FeNbO3F [P21/m] (at 300 K) was studied in r2SCAN+U, where its cubic forces at classical thermal displacements percent of harmonic equals 15, its four phonon percent of heat carrying phonons scattering equals 15 and its tunnelling percent of conductivity equals 19.